Relaxed structures from a DFT study of F on O's site next to Mg on Al's site in LaAlO3 (R-3c)

They can include metastable forms and reference structures, such as a clean host or a free molecule. Learned potentials proposed many of the starting structures, and made any amorphous part.

A periodic cell (Al31FLa32MgO95, charge +2, net moment 2 μB), relaxed in HSE06:
160
Lattice="0 0 -13.0697 0 -12.3752 4.3566 -10.7172 6.1876 4.3566" pbc="T T T"
O -1.411 -0.605 -11.956
Al -2.675 -1.544 -10.893
La -0.034 -0.022 -9.859
La 0 -9.28 -9.788
O -0.194 -4.677 -9.761
La -2.66 -4.639 -9.795
O -1.262 -2.198 -9.817
O -2.844 -0.022 -9.774
La -5.336 0.058 -9.83
La -8.046 4.645 -9.788
Al -2.672 -7.732 -8.712
Al -5.322 -3.129 -8.706
Al -0.008 -3.1 -8.722
Al -2.677 1.544 -8.717
O -2.499 -6.15 -7.658
O -5.264 -1.509 -7.748
O -7.851 3.119 -7.671
O -1.414 -8.645 -7.628
O -4.075 -8.327 -7.589
La -5.337 -6.176 -7.581
La -0.004 -6.187 -7.627
O -4.093 -3.961 -7.587
O -6.79 -3.699 -7.624
O -1.417 -3.676 -7.594
La -8.068 -1.526 -7.582
La -2.7 -1.544 -7.639
O -1.399 0.648 -7.616
O -6.78 0.674 -7.625
O -9.466 0.94 -7.604
O -4.093 0.928 -7.615
La -5.361 3.09 -7.632
O -9.463 5.262 -7.637
Al -5.37 0.003 -6.554
Al -0.002 -9.261 -6.518
Al -8.041 -4.638 -6.513
Al -2.676 -4.632 -6.526
Al -0.075 -0.048 -6.475
Al -8.049 4.624 -6.54
O -1.273 -10.211 -5.463
O -3.961 -9.946 -5.454
La -2.692 -7.735 -5.46
O -3.948 -5.596 -5.485
O -6.618 -5.28 -5.453
O -1.277 -0.97 -5.459
O -6.621 -0.946 -5.473
O -9.293 -0.652 -5.464
O -3.946 -0.682 -5.504
La -8.035 1.527 -5.464
O -9.308 3.645 -5.49
O -5.548 -7.753 -5.425
O -0.222 -7.717 -5.436
O -1.264 -5.27 -5.444
O -8.211 -3.114 -5.411
La -5.358 -3.098 -5.423
O -2.86 -3.131 -5.396
La -0.016 -3.123 -5.443
O -5.519 1.514 -5.423
La -2.699 1.543 -5.446
Al -10.71 -6.189 -4.357
Al -5.361 -6.185 -4.357
Al -0.005 -6.178 -4.366
Al -8.04 -1.555 -4.35
Al -2.69 -1.564 -4.36
Al -5.347 3.084 -4.365
O -2.518 -9.26 -3.301
La -0.086 -9.197 -3.275
O -4.104 -7.087 -3.259
O -10.517 -4.63 -3.26
O -5.163 -4.616 -3.313
La -2.67 -4.641 -3.267
O -1.427 -2.461 -3.25
O -4.116 -2.136 -3.261
O -7.864 0.008 -3.29
La -5.357 0.001 -3.28
O -2.507 0.013 -3.307
O -9.456 2.2 -3.263
O -4.089 2.178 -3.277
O -6.767 2.464 -3.253
La -8.063 4.53 -3.324
O -10.525 4.7 -3.319
O -6.779 -6.782 -3.238
O -1.402 -6.82 -3.239
La -8.032 -4.641 -3.242
O -6.79 -2.466 -3.235
O -9.461 -2.146 -3.246
Al -2.69 -7.733 -2.177
Al -5.33 -3.098 -2.177
Al 0.001 -3.098 -2.176
Al -8.04 1.541 -2.183
Al -2.675 1.544 -2.186
O -0.169 -10.853 -1.077
O -3.946 -8.677 -1.123
O -6.616 -8.4 -1.097
O -1.276 -8.388 -1.094
La -5.331 -6.23 -1.124
O -2.849 -6.208 -1.068
La -0.015 -6.183 -1.069
O -6.481 -4.061 -1.066
O -1.231 -4.044 -1.092
O -3.869 -3.707 -1.13
O -5.527 -1.558 -1.052
O -0.177 -1.557 -1.077
La -8.03 -1.517 -1.121
La -2.663 -1.534 -1.108
O -9.299 0.614 -1.114
O -3.945 0.622 -1.121
O -6.62 0.909 -1.103
La -5.326 3.049 -1.118
O -8.221 3.088 -1.077
O -8.274 -6.294 -1.049
O -9.333 -3.627 -1.021
Al -0.007 -9.281 -0.001
Mg -7.997 -4.654 -0.004
Al -2.669 -4.639 -0.013
Al -5.359 0.015 -0.007
Al -8.096 4.646 -0.002
La -5.258 -3.053 1.039
O -5.172 1.593 1.036
O -6.733 3.801 0.999
La -0.013 -12.364 1.115
O -1.413 -9.906 1.104
La -2.656 -7.753 1.085
O -5.147 -7.736 1.073
O -1.443 -5.543 1.108
O -4.137 -5.237 1.067
O -2.522 -3.071 1.06
La -0.003 -3.1 1.079
O -9.452 -0.927 1.066
O -4.095 -0.878 1.101
O -6.782 -0.56 1.124
O -10.533 1.557 1.063
La -8.035 1.58 1.07
O -9.459 4.031 1.104
F -9.521 -5.231 1.168
O -6.854 -5.719 1.338
O -7.737 -3.054 1.268
Al -5.273 -6.188 2.185
Al -0.015 -6.188 2.185
Al -8.082 -1.47 2.188
O -6.649 -7.079 3.199
O -9.301 -6.805 3.238
O -3.939 -2.483 3.246
O -6.645 -2.25 3.191
O -6.641 2.176 3.189
O -1.257 -11.469 3.267
O -2.858 -9.301 3.287
O -1.263 -7.132 3.251
O -3.937 -6.837 3.27
O -5.493 -4.669 3.323
O -9.319 -2.455 3.264
O -8.208 -0.017 3.312
O -9.294 2.455 3.255
La -8.031 -4.617 3.384
Al -8.043 1.56 4.346
La -2.671 -10.814 5.437
O -7.868 -6.165 5.414
O -10.565 -1.526 5.426
O -9.459 -3.991 5.46
Al -5.35 -9.262 6.513
O -9.297 -5.575 7.612

A periodic cell (Al31FLa32MgO95, charge +1, net moment 1 μB), relaxed in HSE06:
160
Lattice="0 0 -13.0697 0 -12.3752 4.3566 -10.7172 6.1876 4.3566" pbc="T T T"
O -1.409 -0.621 -11.961
La -0.034 -0.013 -9.865
O -0.208 -4.66 -9.788
La -2.674 -4.622 -9.794
O -1.265 -2.175 -9.793
La -5.355 0.016 -9.802
O -2.858 0.001 -9.802
Al -2.672 -7.732 -8.714
Al -5.344 -3.078 -8.702
Al -0.007 -3.102 -8.723
O -6.761 0.629 -7.658
O -9.457 5.242 -7.66
O -1.416 -8.664 -7.649
O -4.076 -8.343 -7.6
La -5.338 -6.165 -7.588
O -2.479 -6.174 -7.632
O -4.085 -4.004 -7.629
O -6.775 -3.715 -7.611
O -1.409 -3.694 -7.597
La -8.04 -1.532 -7.615
O -5.16 -1.544 -7.606
La -2.691 -1.546 -7.629
O -1.389 0.62 -7.642
O -9.457 0.931 -7.608
O -4.078 0.925 -7.606
O -7.83 3.095 -7.642
La -5.353 3.084 -7.633
Al -0.011 -9.273 -6.54
Al -8.036 -4.638 -6.521
Al -2.676 -4.633 -6.531
Al -5.348 -0.001 -6.533
Al -0.066 -0.046 -6.478
Al -8.046 4.62 -6.54
O -1.287 -10.203 -5.474
O -5.558 -7.733 -5.453
La -2.688 -7.736 -5.459
O -0.217 -7.711 -5.453
O -3.948 -5.583 -5.484
O -6.622 -0.926 -5.454
La -8.033 1.52 -5.464
O -5.541 1.54 -5.454
O -9.31 3.651 -5.489
O -3.961 -9.907 -5.427
La -8.041 -7.729 -5.437
O -6.622 -5.263 -5.432
O -1.269 -5.249 -5.422
La -10.712 -3.09 -5.44
O -8.22 -3.098 -5.437
La -5.36 -3.091 -5.433
O -2.876 -3.099 -5.434
La -0.011 -3.12 -5.441
O -1.269 -0.952 -5.448
O -9.299 -0.624 -5.44
O -3.933 -0.613 -5.426
La -2.686 1.551 -5.447
Al -2.673 -10.829 -4.361
Al -5.359 -6.185 -4.36
Al -0.002 -6.175 -4.363
Al -5.343 3.082 -4.365
Al -8.041 -1.554 -4.349
Al -2.686 -1.554 -4.349
O -2.487 -9.276 -3.277
La -0.036 -9.195 -3.283
O -4.097 -7.114 -3.282
O -10.527 -4.649 -3.272
O -5.142 -4.638 -3.293
La -2.671 -4.64 -3.264
O -6.788 -2.492 -3.256
O -1.424 -2.488 -3.276
O -9.467 -2.158 -3.264
O -4.11 -2.152 -3.259
La -10.714 -0.003 -3.274
O -7.853 -0.007 -3.265
La -5.361 -0.009 -3.273
O -2.477 -0.009 -3.261
O -4.082 2.148 -3.3
O -9.446 2.176 -3.286
La -8.06 4.527 -3.326
O -10.511 4.672 -3.291
O -6.774 -6.797 -3.242
O -1.4 -6.823 -3.247
La -8.039 -4.645 -3.243
O -6.758 2.452 -3.249
Al -2.68 -7.735 -2.18
Al -5.333 -3.103 -2.174
Al -0.001 -3.093 -2.177
Al -8.04 1.532 -2.177
Al -2.673 1.54 -2.185
O -0.171 -10.829 -1.114
O -3.939 -8.669 -1.119
O -6.615 -8.377 -1.074
O -1.266 -8.36 -1.078
O -8.282 -6.288 -1.068
La -5.335 -6.22 -1.125
O -2.864 -6.192 -1.092
O -6.491 -4.07 -1.088
O -1.238 -4.032 -1.09
O -9.368 -3.665 -1.078
O -3.878 -3.691 -1.109
La -8.048 -1.56 -1.083
O -5.547 -1.549 -1.076
La -2.678 -1.541 -1.095
O -0.196 -1.538 -1.103
O -9.305 0.622 -1.109
O -3.954 0.633 -1.114
O -6.628 0.928 -1.07
La -5.33 3.046 -1.112
O -8.235 3.105 -1.102
Mg -8.019 -4.63 -0.019
Al -2.679 -4.634 -0.007
Al -5.36 0.004 -0.002
Al 0.001 -0.002 -0.011
Al -8.091 4.65 -0.006
O -6.733 3.773 0.98
La -0.002 -12.361 1.11
O -1.408 -9.915 1.093
O -5.129 -7.755 1.098
La -2.649 -7.75 1.081
O -1.438 -5.567 1.086
F -9.529 -5.27 1.143
O -4.141 -5.241 1.065
O -2.501 -3.093 1.094
La -0.006 -3.104 1.079
La -5.354 -3.049 1.087
O -9.45 -0.92 1.065
O -4.091 -0.912 1.075
O -6.764 -0.6 1.119
La -8.032 1.549 1.082
O -10.522 1.552 1.084
O -5.165 1.568 1.068
O -9.457 4.029 1.098
O -7.826 -3.072 1.182
O -6.847 -5.73 1.31
Al -5.272 -6.186 2.184
Al -0.011 -6.19 2.182
Al -8.031 -1.534 2.196
Al -2.682 -1.546 2.177
O -6.644 -7.07 3.197
O -1.265 -7.127 3.25
O -6.644 2.189 3.198
O -1.264 -11.444 3.283
O -2.872 -9.282 3.257
O -9.294 -6.776 3.251
O -3.941 -6.805 3.293
La -8.006 -4.575 3.341
O -5.514 -4.63 3.283
O -3.938 -2.455 3.261
O -9.31 -2.446 3.274
O -6.615 -2.137 3.325
La -10.715 0.005 3.275
O -8.233 0.017 3.263
O -9.301 2.489 3.279
Al -8.04 1.558 4.341
Al -10.715 -3.092 4.353
La -2.677 -10.823 5.442
O -7.846 -6.179 5.43
O -9.451 -4.012 5.436
O -10.544 -1.542 5.447
Al -5.35 -9.268 6.516
O -9.3 -5.57 7.604

A periodic cell (Al31FLa32MgO95), relaxed in HSE06:
160
Lattice="0 0 -13.0697 0 -12.3752 4.3566 -10.7172 6.1876 4.3566" pbc="T T T"
O -1.427 -0.621 -11.98
La -0.027 -0.014 -9.869
O -0.203 -4.65 -9.796
O -3.93 -2.466 -9.797
O -1.255 -2.16 -9.798
La -5.356 0.004 -9.803
O -2.863 0.003 -9.812
Al -5.349 -3.084 -8.705
Al -2.677 1.546 -8.717
O -9.478 5.224 -7.665
O -1.437 -8.676 -7.639
La -5.356 -6.187 -7.621
O -2.482 -6.185 -7.621
O -4.1 -4.025 -7.632
O -1.421 -3.691 -7.611
O -5.161 -1.554 -7.601
La -2.691 -1.551 -7.633
La -8.041 -1.54 -7.617
O -6.784 0.606 -7.633
O -1.403 0.606 -7.637
O -4.097 0.925 -7.624
O -7.836 3.089 -7.626
La -5.357 3.094 -7.625
Al -0.017 -9.271 -6.539
Al -8.039 -4.64 -6.527
Al -2.68 -4.634 -6.535
Al -5.352 0 -6.532
Al -0.064 -0.048 -6.482
Al -8.051 4.626 -6.539
O -1.278 -10.202 -5.456
La -2.697 -7.731 -5.458
O -0.22 -7.7 -5.464
O -3.932 -5.581 -5.464
O -8.223 -3.086 -5.457
La -8.034 1.539 -5.451
O -5.538 1.554 -5.461
O -9.301 3.659 -5.475
O -3.94 -9.892 -5.437
La -8.036 -7.729 -5.445
O -5.547 -7.732 -5.446
O -6.615 -5.254 -5.438
O -1.258 -5.233 -5.43
La -10.715 -3.091 -5.445
La -5.364 -3.094 -5.44
O -2.882 -3.088 -5.45
O -1.251 -0.953 -5.433
O -6.607 -0.921 -5.443
O -9.284 -0.608 -5.447
O -3.92 -0.598 -5.436
Al -5.358 -6.184 -4.357
Al -0.005 -6.171 -4.363
Al -2.686 -1.552 -4.351
Al -8.039 -1.547 -4.356
Al -10.713 3.095 -4.36
Al -5.349 3.086 -4.358
O -2.494 -9.285 -3.261
La -0.035 -9.195 -3.287
O -4.106 -7.122 -3.276
O -6.787 -6.794 -3.258
O -1.418 -6.823 -3.265
O -10.534 -4.655 -3.264
O -5.142 -4.634 -3.298
La -2.678 -4.643 -3.267
O -6.791 -2.48 -3.282
O -1.442 -2.499 -3.272
O -9.48 -2.16 -3.283
O -4.115 -2.149 -3.271
La -10.715 0.002 -3.274
O -7.86 -0.007 -3.258
La -5.366 0 -3.265
O -2.479 -0.011 -3.258
O -4.098 2.14 -3.288
O -9.465 2.163 -3.27
O -6.78 2.458 -3.27
La -8.001 4.607 -3.28
O -10.5 4.673 -3.281
La -8.039 -4.639 -3.243
Al -2.688 -7.729 -2.175
Al -5.339 -3.089 -2.193
Al -0.003 -3.089 -2.184
Al -8.038 1.541 -2.176
Al -2.678 1.543 -2.184
La -2.687 -10.817 -1.086
O -0.173 -10.825 -1.128
O -3.927 -8.663 -1.091
O -6.607 -8.352 -1.076
O -1.253 -8.345 -1.086
O -8.304 -6.263 -1.113
La -5.365 -6.181 -1.081
O -2.865 -6.182 -1.098
La -0.001 -6.182 -1.08
O -6.52 -4.015 -1.143
O -1.232 -4.027 -1.078
O -9.37 -3.65 -1.08
O -3.89 -3.69 -1.104
La -8.044 -1.563 -1.081
O -5.544 -1.533 -1.096
La -2.683 -1.544 -1.093
O -0.197 -1.532 -1.119
O -9.293 0.625 -1.091
O -3.93 0.623 -1.091
O -6.613 0.938 -1.079
La -10.708 3.074 -1.086
O -8.22 3.102 -1.1
La -5.355 3.087 -1.083
Mg -7.996 -4.626 -0.031
Al -2.68 -4.637 -0.003
Al -5.36 0.001 0
Al -0.001 -0.002 -0.014
O -1.423 -9.91 1.076
O -5.154 -7.768 1.111
La -2.675 -7.736 1.092
O -1.434 -5.578 1.086
F -9.533 -5.27 1.125
O -4.119 -5.257 1.077
La -5.378 -3.096 1.078
O -2.496 -3.1 1.099
La -0.005 -3.105 1.083
O -9.473 -0.922 1.078
O -4.109 -0.937 1.081
O -6.782 -0.602 1.102
O -10.532 1.548 1.093
La -8.035 1.546 1.091
O -5.168 1.549 1.091
La -2.686 1.55 1.084
O -6.804 3.696 1.103
O -9.482 4.035 1.064
O -6.784 -5.654 1.157
O -7.85 -3.056 1.172
Al -5.356 -6.202 2.19
Al -0.005 -6.189 2.182
Al -2.689 -1.552 2.173
Al -8.036 -1.535 2.194
Al -5.365 3.093 2.181
O -9.264 -6.761 3.232
O -1.252 -11.433 3.273
O -2.867 -9.274 3.251
O -6.573 -7.139 3.317
O -1.246 -7.125 3.268
O -3.914 -6.788 3.27
La -7.992 -4.604 3.305
O -5.532 -4.627 3.271
La -2.685 -4.636 3.263
O -9.298 -2.453 3.286
O -6.606 -2.135 3.312
O -8.233 0.016 3.26
O -6.605 2.157 3.268
O -9.282 2.498 3.266
Al -8.034 -7.729 4.353
Al -2.677 -7.731 4.351
Al -10.715 -3.093 4.351
Al -8.034 1.552 4.353
O -4.112 -8.348 5.443
O -9.464 -4.028 5.435
O -6.787 -3.719 5.443
O -9.469 0.933 5.445
La -10.711 -6.18 5.461
O -7.858 -6.189 5.452
O -10.54 -1.55 5.456
O -9.294 -5.564 7.618

A periodic cell (Al31FLa32MgO95, charge +2, net moment 2 μB), relaxed in DD-r2SCAN (22.6% exact exchange):
160
Lattice="0 0 -13.0462 0 -12.3347 4.3487 -10.6821 6.1673 4.3487" pbc="T T T"
O -1.387 -0.64 -11.929
Al -0.015 -6.171 -10.858
Al -2.664 -1.54 -10.866
La 0.001 -9.251 -9.763
La -2.648 -4.624 -9.771
O -1.276 -2.219 -9.785
O -2.798 -0.019 -9.755
La -0.027 -0.019 -9.831
La -5.317 0.056 -9.802
La -8.017 4.629 -9.764
O -0.156 -4.658 -9.745
Al -2.662 -7.709 -8.69
Al -5.302 -3.122 -8.681
Al -0.005 -3.092 -8.699
Al -2.666 1.537 -8.695
O -5.284 -1.512 -7.721
La -2.661 -10.781 -7.611
O -1.388 -8.588 -7.612
O -4.041 -8.342 -7.571
La -5.316 -6.159 -7.56
La -0.003 -6.173 -7.605
O -2.528 -6.136 -7.631
O -4.057 -3.921 -7.571
O -6.746 -3.725 -7.605
O -1.392 -3.702 -7.577
La -8.043 -1.524 -7.561
La -2.688 -1.542 -7.618
O -6.734 0.7 -7.609
O -1.366 0.677 -7.602
O -9.414 0.897 -7.585
O -4.055 0.884 -7.593
O -7.863 3.102 -7.645
La -5.343 3.077 -7.611
O -9.411 5.273 -7.617
Al -0.001 -9.234 -6.499
Al -8.014 -4.625 -6.493
Al -2.665 -4.618 -6.507
Al -5.35 -0.001 -6.536
Al -0.07 -0.047 -6.458
Al -8.021 4.606 -6.522
O -3.951 -5.541 -5.464
O -6.618 -0.909 -5.456
O -3.953 -0.711 -5.481
O -9.294 3.667 -5.47
O -1.292 -10.143 -5.449
O -3.968 -9.943 -5.432
O -5.491 -7.725 -5.415
La -2.679 -7.709 -5.441
O -0.183 -7.691 -5.423
O -6.615 -5.295 -5.433
O -1.276 -5.284 -5.425
O -8.145 -3.102 -5.398
La -5.341 -3.088 -5.408
O -2.809 -3.116 -5.388
La -0.015 -3.114 -5.427
O -1.289 -0.928 -5.441
O -9.283 -0.681 -5.441
La -8.008 1.521 -5.446
O -5.463 1.509 -5.411
La -2.689 1.538 -5.429
Al -0.003 -6.162 -4.351
Al -5.328 3.071 -4.351
Al -10.674 -6.171 -4.342
Al -5.342 -6.167 -4.342
Al -8.012 -1.552 -4.334
Al -2.679 -1.56 -4.345
O -2.54 -9.237 -3.282
La -0.083 -9.18 -3.259
O -5.183 -4.609 -3.292
La -2.663 -4.627 -3.255
O -4.079 -2.17 -3.25
O -7.871 0.002 -3.272
La -5.337 -0.006 -3.267
O -2.535 0.006 -3.288
O -9.406 2.213 -3.253
O -4.056 2.197 -3.266
La -8.029 4.513 -3.312
O -10.52 4.678 -3.3
O -4.07 -7.039 -3.25
O -6.737 -6.8 -3.229
O -1.381 -6.831 -3.228
O -10.518 -4.62 -3.244
La -8.005 -4.629 -3.224
O -6.745 -2.43 -3.228
O -1.399 -2.425 -3.243
O -9.407 -2.179 -3.23
La -0.014 0.006 -3.226
O -6.727 2.423 -3.243
Al -2.681 -7.71 -2.166
Al -5.313 -3.09 -2.165
Al -8.012 1.532 -2.172
Al -2.665 1.536 -2.175
O -0.12 -10.813 -1.076
O -3.95 -8.618 -1.112
O -6.611 -8.405 -1.088
O -1.291 -8.392 -1.08
La -5.318 -6.207 -1.113
O -2.807 -6.187 -1.062
La -0.015 -6.162 -1.062
O -6.484 -4.011 -1.055
O -1.248 -3.998 -1.085
O -3.878 -3.727 -1.115
O -0.139 -1.552 -1.071
La -8.001 -1.519 -1.109
O -5.47 -1.549 -1.052
La -2.654 -1.533 -1.096
O -9.283 0.642 -1.101
O -3.948 0.653 -1.108
O -6.614 0.876 -1.092
La -5.305 3.034 -1.107
O -8.154 3.079 -1.073
O -8.205 -6.271 -1.046
O -9.324 -3.654 -1.004
Al -0.007 -9.25 0.008
Mg -7.969 -4.644 0.01
Al -2.66 -4.626 -0.006
Al -5.34 0.011 0
Al -8.071 4.623 0.008
La -5.243 -3.046 1.047
O -5.192 1.58 1.048
O -6.691 3.817 1
O -1.389 -9.913 1.105
O -5.167 -7.715 1.08
La -2.649 -7.732 1.089
O -1.418 -5.499 1.107
O -4.106 -5.252 1.072
O -2.543 -3.066 1.072
La 0 -3.092 1.085
O -9.403 -0.9 1.069
O -4.062 -0.853 1.101
O -6.741 -0.6 1.122
O -10.533 1.545 1.073
La -8.007 1.567 1.075
O -9.408 3.978 1.108
F -9.467 -5.256 1.171
O -6.821 -5.68 1.348
O -7.746 -3.054 1.286
Al -5.254 -6.169 2.188
Al -8.056 -1.464 2.191
Al -10.68 3.076 2.183
O -6.639 -7.024 3.204
O -9.283 -6.816 3.24
O -3.947 -2.439 3.248
O -6.647 -2.275 3.188
O -6.637 2.205 3.193
O -1.27 -11.463 3.27
O -2.808 -9.269 3.281
O -1.28 -7.072 3.254
O -3.946 -6.848 3.275
O -5.437 -4.651 3.318
O -9.307 -2.408 3.271
O -8.139 -0.014 3.306
O -9.284 2.413 3.26
La -8.015 -4.606 3.386
Al -8.014 1.553 4.345
O -7.88 -6.151 5.416
O -10.568 -1.528 5.432
O -9.408 -3.949 5.457
Al -5.332 -9.234 6.508
O -9.285 -5.524 7.607

A periodic cell (Al31FLa32MgO95, charge +1, net moment 1 μB), relaxed in DD-r2SCAN (22.6% exact exchange):
160
Lattice="0 0 -13.0462 0 -12.3347 4.3487 -10.6821 6.1673 4.3487" pbc="T T T"
O -1.389 -0.653 -11.937
Al -2.673 -1.542 -10.868
La -2.664 -4.61 -9.772
O -0.173 -4.644 -9.77
O -1.279 -2.198 -9.769
La -5.339 0.014 -9.78
O -2.814 0.001 -9.782
La -0.029 -0.011 -9.84
Al -2.665 -7.709 -8.694
Al -5.328 -3.071 -8.682
Al -0.007 -3.094 -8.703
La -2.67 -10.789 -7.609
O -1.392 -8.604 -7.632
O -4.044 -8.355 -7.583
O -2.512 -6.157 -7.611
La -5.32 -6.146 -7.568
O -4.054 -3.961 -7.611
O -6.735 -3.737 -7.592
O -1.387 -3.716 -7.582
La -8.014 -1.528 -7.594
O -5.18 -1.541 -7.589
La -2.684 -1.543 -7.612
O -6.721 0.657 -7.64
O -1.36 0.65 -7.628
O -9.408 0.892 -7.591
O -4.045 0.886 -7.587
O -7.844 3.081 -7.623
La -5.338 3.072 -7.615
O -9.41 5.255 -7.64
Al -0.013 -9.246 -6.523
Al -8.011 -4.625 -6.504
Al -2.668 -4.62 -6.515
Al -5.331 -0.003 -6.517
Al -0.063 -0.046 -6.464
Al -8.02 4.602 -6.525
O -1.306 -10.137 -5.463
O -3.952 -5.532 -5.465
O -9.297 3.67 -5.472
O -3.969 -9.907 -5.41
La -8.015 -7.706 -5.424
O -5.503 -7.707 -5.442
La -2.677 -7.712 -5.442
O -0.179 -7.689 -5.438
O -6.619 -5.278 -5.416
O -1.281 -5.265 -5.41
La -10.678 -3.081 -5.426
O -8.159 -3.088 -5.423
La -5.342 -3.082 -5.418
O -2.828 -3.089 -5.422
La -0.012 -3.112 -5.428
O -6.619 -0.894 -5.441
O -1.283 -0.913 -5.434
O -9.289 -0.654 -5.421
O -3.94 -0.646 -5.412
La -8.008 1.514 -5.448
O -5.487 1.532 -5.439
La -2.678 1.544 -5.434
Al -5.326 3.069 -4.353
Al -2.665 -10.794 -4.349
Al -5.342 -6.167 -4.347
Al -0.002 -6.158 -4.349
Al -8.015 -1.552 -4.335
Al -2.677 -1.55 -4.337
O -2.513 -9.25 -3.264
La -0.031 -9.177 -3.271
O -4.068 -7.065 -3.272
O -10.532 -4.636 -3.263
O -5.165 -4.629 -3.276
La -2.665 -4.626 -3.253
O -1.4 -2.449 -3.268
La -10.681 -0.008 -3.262
O -7.862 -0.011 -3.253
La -5.344 -0.014 -3.261
O -2.507 -0.012 -3.25
O -9.401 2.191 -3.276
O -4.053 2.169 -3.288
La -8.03 4.512 -3.316
O -10.508 4.652 -3.278
O -6.735 -6.812 -3.236
O -1.382 -6.831 -3.238
La -8.014 -4.632 -3.23
O -6.747 -2.455 -3.248
O -9.416 -2.188 -3.249
O -4.077 -2.182 -3.25
O -6.722 2.414 -3.241
Al -2.672 -7.712 -2.172
Al -5.317 -3.095 -2.165
Al -0.003 -3.085 -2.169
Al -8.014 1.523 -2.169
Al -2.664 1.532 -2.177
O -0.127 -10.791 -1.112
O -3.944 -8.614 -1.111
O -6.61 -8.385 -1.07
O -1.28 -8.364 -1.07
O -8.214 -6.267 -1.065
La -5.324 -6.199 -1.117
O -2.825 -6.174 -1.085
O -6.493 -4.021 -1.077
O -1.256 -3.988 -1.085
O -9.36 -3.698 -1.07
O -3.888 -3.711 -1.098
La -8.021 -1.562 -1.074
O -5.492 -1.542 -1.075
La -2.67 -1.541 -1.087
O -0.16 -1.535 -1.097
O -9.291 0.649 -1.1
O -3.957 0.661 -1.104
O -6.624 0.893 -1.064
La -5.311 3.032 -1.104
O -8.171 3.094 -1.097
Al 0 -9.248 0.003
Mg -7.995 -4.621 -0.009
Al -2.672 -4.621 -0.003
Al -5.343 0.001 0.003
Al 0 -0.004 -0.006
Al -8.067 4.63 0.001
O -6.693 3.793 0.981
La -0.005 -12.324 1.113
O -1.387 -9.918 1.092
O -5.151 -7.731 1.099
La -2.644 -7.727 1.082
O -1.417 -5.521 1.086
F -9.476 -5.294 1.144
O -4.112 -5.257 1.068
O -2.528 -3.086 1.098
La -0.006 -3.095 1.083
La -5.339 -3.042 1.092
O -9.404 -0.888 1.071
O -4.062 -0.884 1.077
O -6.727 -0.638 1.117
O -10.525 1.544 1.087
La -8.008 1.54 1.084
O -5.188 1.557 1.075
O -9.408 3.98 1.101
O -7.85 -3.067 1.187
O -6.817 -5.688 1.319
Al -5.255 -6.168 2.184
Al -0.013 -6.172 2.183
Al -8.008 -1.53 2.197
O -1.283 -7.069 3.25
O -6.636 -7.016 3.196
O -9.278 -6.788 3.249
O -6.642 2.216 3.199
O -1.278 -11.44 3.28
O -2.825 -9.253 3.253
O -3.951 -6.818 3.293
La -7.988 -4.556 3.338
O -5.461 -4.617 3.281
O -9.298 -2.403 3.279
O -3.944 -2.417 3.261
O -6.612 -2.166 3.32
La -10.68 0.004 3.273
O -8.168 0.017 3.26
O -9.292 2.446 3.279
Al -8.014 1.551 4.338
O -7.858 -6.162 5.425
O -9.405 -3.97 5.433
O -10.548 -1.541 5.447
Al -5.334 -9.24 6.509
O -9.288 -5.522 7.596
